Calculated properties

Si dangling bond (backed by two O and one Si) with Al in place of the Si near the interface of SiO2 on Si0.75Ge0.25(110) strained to Si, depth in a-SiO₂ = 1.4 Å, relative to interface 1
functional: r²SCAN
remark: one site in one model; shallow levels aren't counted
charge state stable throughout the band gap of Si₀.₇₅Ge₀.₂₅: 0.00 e